Simulation summary

According to r2SCAN meta-GGA, a (331)-oriented surface of bismuth iridate pyrochlore has a specific surface energy of 1.17 J m-2. According to r2SCAN meta-GGA, V₅ReSi₂ (P4̄m2) has a bulk modulus B_0 of 236 GPa. At the r2SCAN meta-GGA level, Rb₅AlO₄ (Pnma) (temperature: 300) shows a phonon thermal conductivity along the c axis at 300 K from r2SCAN Boltzmann transport calculations of 0.65 W m⁻¹ K⁻¹. According to r2SCAN+rVV10, sulvanite-type copper vanadium telluride (temperature: 300, grain: 50) has a r2SCAN Boltzmann-transport lattice thermal conductivity κ_l along the best-conducting direction at 300 K of 6.87 W m⁻¹ K⁻¹, a Tr(κ_L)/3 of the isotopically pure material at 300 K (BTE, r2SCAN functional) of 7.02 W m⁻¹ K⁻¹, a proportion of heat-carrying phonon scattering due to four-phonon interactions in an r2SCAN BTE calculation at 300 K of 12.3 %, a phonon mean free path at 50% cumulative lattice thermal conductivity at 300 K (BTE, r2SCAN) of 108.7 nm, a lattice thermal conductivity along the a axis at 300 K from the Boltzmann transport equation with r2SCAN of 6.87 W m⁻¹ K⁻¹ and a lattice contribution to the thermal conductivity along b at 300 K (Boltzmann transport, r2SCAN meta-GGA) of 6.87 W m⁻¹ K⁻¹.